{"compound": "cubic Mg2Si", "system": "uniaxial strain ∥ [110]: -2.25%", "method": "CHGNet 0.3.0 (machine-learned potential)", "strain energy [meV atom⁻¹]": 0.650, "σ_uniaxial (tensile > 0) [GPa]": -0.423}
{"compound": "ordered Mg0.5Cd0.5S", "space_group": "P-4m2, #115", "system": "(001)-plane biaxial strain: +3%", "method": "DFT-PBEsol", "strain energy [meV atom⁻¹]": 5.610, "average in-plane stress (σ_xx + σ_yy)/2 (tensile > 0) [GPa]": 1.265}
{"compound": "fcc Pd", "system": "uniaxially strained by +2.4% along [001], zero transverse strain", "method": "MEAM (force field)", "strain energy [meV atom⁻¹]": 5.850, "σ_uniaxial (tensile > 0) [GPa]": 5.168}
{"compound": "rock-salt NaCl", "space_group": "Fm-3m", "system": "+1.6% uniaxial strain along [110], other dimensions held", "method": "PET-OMat-S (machine-learned potential)", "strain energy [meV atom⁻¹]": 0.739, "σ_uniaxial (tensile > 0) [GPa]": 0.620}
{"compound": "C", "space_group": "Fd-3m, #227", "system": "uniaxial strain ∥ [001]: -0.8%", "method": "PET-OMAD-S (machine-learned potential)", "strain energy [meV atom⁻¹]": 0.964, "σ_uniaxial (tensile > 0) [GPa]": -7.150}
{"compound": "B3 BeS", "system": "uniaxially strained by +3% along [111], zero transverse strain", "method": "PET-OMAD-S (machine-learned potential)", "strain energy [meV atom⁻¹]": 7.414, "σ_uniaxial (tensile > 0) [GPa]": 5.518}
{"compound": "ZnO", "space_group": "F-43m, #216", "system": "(111)-plane biaxial strain: +3%", "method": "Tersoff (force field)", "strain energy [meV atom⁻¹]": 14.58, "average in-plane stress (σ_xx + σ_yy)/2 (tensile > 0) [GPa]": 6.502}
{"compound": "zinc-blende InP", "space_group": "F-43m", "system": "-0.5% uniaxial strain along [111]", "method": "GFN1-xTB (tight binding)", "strain energy [meV atom⁻¹]": 0.168, "σ_uniaxial (tensile > 0) [GPa]": -0.422}
{"compound": "zinc-blende CdSe", "space_group": "F-43m, #216", "system": "uniaxial strain ∥ [001]: -1.6%", "method": "bond-order (force field)", "strain energy [meV atom⁻¹]": 0.855, "σ_uniaxial (tensile > 0) [GPa]": -0.577}